We ran DFT (LDA) on Ca₂CuP₂Pd (No. 187) ((0001) biaxial strain, ε = +2%) and found that its calculated band gap is 0.00 eV. When AgGdSe₂ (No. 109) (P = 1.5 GPa) is calculated with MACE-MPA-0 (machine-learned potential), the volume is 24.7 Å³ per atom.